[r²SCAN with a full core hole] low-density amorphous InGaZnO4 (5.53 g/cm³), O atom (neighbours Ga at 1.78 Å (which has 4 O), In at 1.98 Å (4 O); 3.89 Å from the defect) at an O vacancy (charge +2; the missing O was bonded to 3 In and 1 Zn; nearest metals In at 2.2 Å, In at 2.4 Å, In at 2.8 Å, In at 3.3 Å and Zn at 3.5 Å), 1 eV broadening applied, energy calibrant: measured ZnO peak (remark: not checked against measurements; a learned potential made the glass; includes a lasting rearrangement of the glass): O K-edge XAS peak cross-section (1st of 3 peaks) = 0.89 Mb, O K-edge absorption cross section at the 2nd of 3 peaks = 0.77 Mb, oxygen K-edge X-ray absorption cross section at peak 3 of 3 = 0.46 Mb
[r²SCAN with half a core hole] non-crystalline Ga-Zn oxide of metal composition Ga:Zn = 2:1, O atom (of a hydroxyl; neighbours Ga at 1.92 Å (which has 4 O), Zn at 2.01 Å (4 O), Zn at 2.18 Å (4 O); H at 0.985 Å; 0.98 Å from the defect) at interstitial H (charge +1; as a hydroxyl; nearest metals Ga at 2.4 Å, Zn at 2.5 Å, Ga at 2.7 Å, Ga at 2.8 Å and Zn at 2.8 Å), 1 eV broadening applied, energy calibrant: measured ZnO peak (remark: not checked against measurements; a learned potential made the glass): O K-edge XAS peak cross-section (1st of 2 peaks) = 1.45 Mb, O K-edge absorption cross section at the 2nd of 2 peaks = 1.14 Mb
[r²SCAN with a full core hole] amorphous In-Zn oxide (In:Zn = 1:1), O atom (neighbours Zn at 1.93 Å (which has 4 O), Zn at 1.95 Å (4 O), Zn at 2.17 Å (4 O), In at 2.20 Å (5 O); 2.61 Å from the defect) at an O vacancy (charge +2; the missing O was bonded to 1 In and 3 Zn; nearest metals In at 1.9 Å, Zn at 2.2 Å, Zn at 2.6 Å, Zn at 3.0 Å and Zn at 3.3 Å), 1 eV broadening, energy scale calibrated to ZnO's measured peak (remark: not checked against measurements; a learned potential made the glass; includes a lasting rearrangement of the glass): O K-edge XAS peak cross-section (1st of 4 peaks) = 1.17 Mb, O K-edge absorption cross section at the 2nd of 4 peaks = 0.76 Mb, oxygen K-edge X-ray absorption cross section at peak 3 of 4 = 0.42 Mb, σ_abs at the 4th of 4 O K-edge maxima = 0.48 Mb
[r²SCAN with half a core hole] non-crystalline In-Zn oxide of metal composition In:Zn = 5:1, O atom (of a hydroxyl; neighbours In at 2.26 Å (which has 6 O), In at 2.32 Å (5 O), In at 2.41 Å (6 O); H at 0.990 Å; 0.99 Å from the defect) at interstitial H (charge +1; as a hydroxyl; nearest metals In at 2.6 Å, In at 2.7 Å, In at 2.9 Å, In at 3.0 Å and In at 3.2 Å), 1 eV broadening applied, energy calibrant: measured ZnO peak (remark: not checked against measurements; a learned potential made the glass): O K-edge XAS peak cross-section (1st of 2 peaks) = 0.91 Mb, O K-edge absorption cross section at the 2nd of 2 peaks = 1.36 Mb
[LAK with a full core hole on r²SCAN geometries] non-crystalline Ga-Zn oxide of metal composition Ga:Zn = 1:2, O atom (neighbours Ga at 1.78 Å (which has 3 O), Zn at 1.94 Å (4 O), Zn at 2.05 Å (4 O); 2.56 Å from the defect) at an O vacancy (charge +2; the missing O was bonded to 1 Ga and 2 Zn; nearest metals Zn at 2.1 Å, Zn at 2.1 Å, Ga at 2.5 Å, Zn at 2.9 Å and Zn at 3.3 Å), 1 eV broadening applied, energy calibrant: measured ZnO peak (remark: not checked against measurements; a learned potential made the glass; includes a lasting rearrangement of the glass): O K-edge XAS peak cross-section (1st of 3 peaks) = 1.02 Mb, O K-edge absorption cross section at the 2nd of 3 peaks = 0.87 Mb, oxygen K-edge X-ray absorption cross section at peak 3 of 3 = 0.62 Mb
[LAK with a full core hole on r²SCAN geometries] non-crystalline In-Ga oxide of metal composition In:Ga = 1:2, O atom (neighbours Ga at 1.93 Å (which has 4 O), In at 2.17 Å (5 O), In at 2.25 Å (5 O), In at 2.37 Å (6 O)), non-defective cell, melt-quench realization 4, spectrum broadened by 1 eV, photon energies calibrated using the experimental ZnO peak (remark: not checked against measurements; a learned potential made the glass): O K-edge XAS peak cross-section (1st of 3 peaks) = 1.38 Mb, O K-edge absorption cross section at the 2nd of 3 peaks = 0.92 Mb, oxygen K-edge X-ray absorption cross section at peak 3 of 3 = 0.80 Mb
[r²SCAN with half a core hole] a-In–Ga–Zn–O with cation ratio In:Ga:Zn = 3:2:1, O atom (neighbours Ga at 1.94 Å (which has 5 O), Zn at 1.94 Å (4 O), In at 2.03 Å (5 O)), non-defective cell, melt-quench realization 3, spectrum broadened by 1 eV, photon energies calibrated using the experimental ZnO peak (remark: not checked against measurements; a learned potential made the glass): O K-edge XAS peak cross-section (1st of 3 peaks) = 1.23 Mb, O K-edge absorption cross section at the 2nd of 3 peaks = 0.84 Mb, oxygen K-edge X-ray absorption cross section at peak 3 of 3 = 0.82 Mb
[r²SCAN with half a core hole] non-crystalline In-Zn oxide of metal composition In:Zn = 2:1, O atom (of a hydroxyl; neighbours Zn at 2.05 Å (which has 4 O), In at 2.21 Å (6 O), Zn at 2.30 Å (5 O); H at 0.996 Å; 1.0 Å from the defect) at interstitial H (charge +1; as a hydroxyl; nearest metals Zn at 2.4 Å, In at 2.7 Å, In at 2.7 Å, Zn at 2.8 Å and In at 2.9 Å), 1 eV broadening applied, energy calibrant: measured ZnO peak (remark: not checked against measurements; a learned potential made the glass; includes a lasting rearrangement of the glass): O K-edge XAS peak cross-section (1st of 2 peaks) = 0.97 Mb, O K-edge absorption cross section at the 2nd of 2 peaks = 1.46 Mb
[r²SCAN with a full core hole] non-crystalline In-Ga oxide of metal composition In:Ga = 1:1, O atom (of a hydroxyl; neighbours Ga at 1.98 Å (which has 5 O), In at 2.03 Å (4 O); H at 0.990 Å; 0.99 Å from the defect) at interstitial H (charge +1; as a hydroxyl; nearest metals In at 2.4 Å, Ga at 2.4 Å, Ga at 2.5 Å, In at 2.6 Å and In at 3.8 Å), 1 eV broadening applied, energy calibrant: measured ZnO peak (remark: not checked against measurements; a learned potential made the glass): O K-edge XAS peak cross-section (1st of 3 peaks) = 1.12 Mb, O K-edge absorption cross section at the 2nd of 3 peaks = 0.64 Mb, oxygen K-edge X-ray absorption cross section at peak 3 of 3 = 0.74 Mb
[r²SCAN with a full core hole] non-crystalline Ga-Zn oxide of metal composition Ga:Zn = 1:1, O atom (neighbours Ga at 1.81 Å (which has 4 O), Zn at 1.89 Å (4 O), Ga at 1.90 Å (3 O); 2.96 Å from the defect) at an O vacancy (charge 0; the missing O was bonded to 1 Ga and 2 Zn; nearest metals Ga at 1.5 Å, Zn at 1.8 Å, Zn at 2.1 Å, Ga at 2.8 Å and Ga at 3.3 Å), 1 eV broadening applied, energy calibrant: measured ZnO peak (remark: not checked against measurements; a learned potential made the glass): O K-edge XAS peak cross-section (1st of 3 peaks) = 1.12 Mb, O K-edge absorption cross section at the 2nd of 3 peaks = 0.62 Mb, oxygen K-edge X-ray absorption cross section at peak 3 of 3 = 0.48 Mb
[LAK with a full core hole on r²SCAN geometries] a-In–Ga–Zn–O with cation ratio In:Ga:Zn = 2:2:1, O atom (neighbours Ga at 1.87 Å (which has 4 O), Zn at 2.03 Å (4 O), In at 2.26 Å (6 O), In at 2.61 Å (6 O)), non-defective cell, melt-quench realization 8, spectrum broadened by 1 eV, photon energies calibrated using the experimental ZnO peak (remark: not checked against measurements; a learned potential made the glass): O K-edge XAS peak cross-section (1st of 3 peaks) = 1.15 Mb, O K-edge absorption cross section at the 2nd of 3 peaks = 0.87 Mb, oxygen K-edge X-ray absorption cross section at peak 3 of 3 = 0.31 Mb
[r²SCAN with half a core hole] non-crystalline In-Ga oxide of metal composition In:Ga = 1:5, O atom (neighbours Ga at 1.86 Å (which has 5 O), Ga at 1.87 Å (4 O), In at 2.22 Å (6 O)), non-defective cell, melt-quench realization 6, spectrum broadened by 1 eV, photon energies calibrated using the experimental ZnO peak (remark: not checked against measurements; a learned potential made the glass): O K-edge XAS peak cross-section (1st of 4 peaks) = 1.07 Mb, O K-edge absorption cross section at the 2nd of 4 peaks = 1.22 Mb, oxygen K-edge X-ray absorption cross section at peak 3 of 4 = 0.46 Mb, σ_abs at the 4th of 4 O K-edge maxima = 0.42 Mb
[r²SCAN with half a core hole] non-crystalline In-Zn oxide of metal composition In:Zn = 1:2, O atom (neighbours In at 2.04 Å (which has 5 O), In at 2.10 Å (6 O), In at 2.20 Å (5 O), Zn at 2.40 Å (5 O)), non-defective cell, melt-quench realization 4, spectrum broadened by 1 eV, photon energies calibrated using the experimental ZnO peak (remark: not checked against measurements; a learned potential made the glass): O K-edge XAS peak cross-section (1st of 4 peaks) = 0.90 Mb, O K-edge absorption cross section at the 2nd of 4 peaks = 0.77 Mb, oxygen K-edge X-ray absorption cross section at peak 3 of 4 = 0.93 Mb, σ_abs at the 4th of 4 O K-edge maxima = 0.46 Mb
[LAK with a full core hole on r²SCAN geometries] amorphous In-Ga-Zn oxide (In:Ga:Zn = 2:1:3), O atom (of a hydroxyl; neighbours Ga at 1.91 Å (which has 4 O), Zn at 2.23 Å (5 O), In at 2.30 Å (6 O); H at 1.012 Å; 1.01 Å from the defect) at interstitial H (charge +1; as a hydroxyl; nearest metals Ga at 2.2 Å, Zn at 2.4 Å, Zn at 2.6 Å, Ga at 2.9 Å and In at 2.9 Å), 1 eV broadening, energy scale calibrated to ZnO's measured peak (remark: not checked against measurements; a learned potential made the glass): O K-edge XAS peak cross-section (1st of 3 peaks) = 0.98 Mb, O K-edge absorption cross section at the 2nd of 3 peaks = 1.56 Mb, oxygen K-edge X-ray absorption cross section at peak 3 of 3 = 0.40 Mb
[LAK with a full core hole on r²SCAN geometries] non-crystalline Ga-Zn oxide of metal composition Ga:Zn = 5:1, O atom (neighbours Ga at 1.83 Å (which has 4 O), Ga at 1.87 Å (4 O), Ga at 1.89 Å (5 O)), non-defective cell, melt-quench realization 8, spectrum broadened by 1 eV, photon energies calibrated using the experimental ZnO peak (remark: not checked against measurements; a learned potential made the glass): O K-edge XAS peak cross-section (1st of 2 peaks) = 1.41 Mb, O K-edge absorption cross section at the 2nd of 2 peaks = 0.36 Mb
[r²SCAN with half a core hole] amorphous In-Ga-Zn oxide (In:Ga:Zn = 10:1:1), O atom (neighbours Ga at 1.89 Å (which has 3 O), In at 2.14 Å (5 O), In at 2.29 Å (5 O), In at 2.29 Å (6 O); 2.27 Å from the defect) at an O vacancy (charge 0; the missing O was bonded to 2 In and 1 Ga; nearest metals Ga at 1.5 Å, In at 1.6 Å, In at 2.3 Å, In at 3.2 Å and In at 3.5 Å), 1 eV broadening, energy scale calibrated to ZnO's measured peak (remark: not checked against measurements; a learned potential made the glass): O K-edge XAS peak cross-section (1st of 4 peaks) = 1.17 Mb, O K-edge absorption cross section at the 2nd of 4 peaks = 0.82 Mb, oxygen K-edge X-ray absorption cross section at peak 3 of 4 = 0.67 Mb, σ_abs at the 4th of 4 O K-edge maxima = 0.47 Mb